First-principles data

Crystal, Symmetry, Functional, Remark, Magnetic moment [Bohr magnetons per atom]
Ni2ZrSi, P63/mmc, r²SCAN+rVV10, the magnetic order is undecided, 0.1